dried amorphous SiO2, with strained, exposed Si and 1.4 free OH per nm², surface Si atom (bonded to 3 O, and to C of the adsorbate; 1.4 Å below the adsorbate-free surface's top heavy atom) beside reacted AlMe2Cl (split into CH3AlCl (on O) and CH3 (on Si)), coverage 0.69 per nm² | r2SCAN on r2SCAN+rVV10 geometries (remark: one small patch, and a learned potential made the glass; the surface is metastable, as it has a lower form; other products may be lower) | ground-state Bader charge of Si: 3.12 e | Bader charge of Si with the core hole (hole charge included): 3.05 e
F-terminated Si(111) (one F per top-layer Si atom), surface Si atom (bonded to F and 3 Si; 1.6 Å below the surface's top heavy atom; one of 9 alike) | r2SCAN on r2SCAN+rVV10 geometries (remark: an idealized termination) | ground-state Bader charge of Si: 0.75 e | Bader charge of Si with the core hole (hole charge included): -0.30 e
bare (0001) face of beta-Si3N4, surface Si atom (bonded to 3 N; level with the adsorbate-free surface's top heavy atom) beside adsorbed atomic O, adsorbed at a surface density of 0.67 × 10¹⁴ per cm² | r2SCAN on r2SCAN+rVV10 geometries (remark: the surface is metastable, as it has a lower form; a bond of the surface opens) | ground-state Bader charge of Si: 2.88 e | Bader charge of Si with the core hole (hole charge included): 2.65 e
clean NiSi(010) (Pnma setting, b the shortest axis), surface Si atom (bonded to 4 Ni and Si, and to C of the adsorbate; 0.1 Å above the adsorbate-free surface's top heavy atom) beside intact adsorbed hexafluoroacetylacetone (enol), adsorbed at a surface density of 0.89 × 10¹⁴ per cm² | r2SCAN on r2SCAN+rVV10 geometries (remark: the thin slab distorts; the surface is metastable, as it has a lower form) | ground-state Bader charge of Si: 0.70 e | Bader charge of Si with the core hole (hole charge included): -0.18 e